First-principles data

Compound	Space group	Theory	Remark	Energy of mixing from Fe2Co and Fe2Ni in the I4/mmm structure [meV/atom]
NiCoFe4	P2/m	PBEsol	doubtful: the cell and its end members may not have kept one structure	7.153